{"formula": "(3 3 10) symmetric tilt boundary with tilt axis [1-10] in C11b WSi2", "xc": "r²SCAN", "shortest Si-Si distance [Å]": 2.29, "shortest Si-W distance [Å]": 2.43, "shortest W-W distance [Å]": 2.94}
{"formula": "Si", "sg": "Fd-3m", "case": "relaxed [100] tensile loading at a fixed hydrostatic pressure of −2 GPa, stress and strain measured from equilibrium at that pressure", "xc": "r²SCAN", "shortest Si-Si distance (among the unstrained crystal's neighbours, at the highest stress) [Å]": 2.56, "longest Si-Si distance (among the unstrained crystal's neighbours, at the highest stress) [Å]": 2.56}
{"formula": "MoSi2", "sg": "I4/mmm", "case": "C11b phase, pure shear stress on the (001) plane in the [100] direction", "xc": "r²SCAN", "shortest Si-Si distance (among the unstrained crystal's neighbours, at the highest stress) [Å]": 2.43, "longest Si-Si distance (among the unstrained crystal's neighbours, at the highest stress) [Å]": 3.02, "shortest Mo-Si distance (among the unstrained crystal's neighbours, at the highest stress) [Å]": 2.49, "longest Mo-Si distance (among the unstrained crystal's neighbours, at the highest stress) [Å]": 2.83}
{"formula": "α-Zr5Si4", "xc": "rev-vdW-DF2", "shortest Si-Si distance [Å]": 2.515, "shortest Si-Zr distance [Å]": 2.635, "shortest Zr-Zr distance [Å]": 3.057}
{"formula": "(133) twin interface in C54-phase TiSi2", "case": "with c the longest axis and a the shortest", "xc": "r²SCAN", "shortest Si-Si distance [Å]": 2.45, "shortest Si-Ti distance [Å]": 2.46, "shortest Ti-Ti distance [Å]": 3.02}
{"formula": "NiSi", "sg": "Pnma", "case": "structure type MnP, lattice parameters b < a < c, [010] tensile test under uniaxial stress conditions", "xc": "r²SCAN", "shortest Si-Si distance (among the unstrained crystal's neighbours, at the highest stress) [Å]": 2.84, "longest Si-Si distance (among the unstrained crystal's neighbours, at the highest stress) [Å]": 2.84, "shortest Ni-Si distance (among the unstrained crystal's neighbours, at the highest stress) [Å]": 2.31, "longest Ni-Si distance (among the unstrained crystal's neighbours, at the highest stress) [Å]": 2.51, "shortest Ni-Ni distance (among the unstrained crystal's neighbours, at the highest stress) [Å]": 2.56, "longest Ni-Ni distance (among the unstrained crystal's neighbours, at the highest stress) [Å]": 2.63}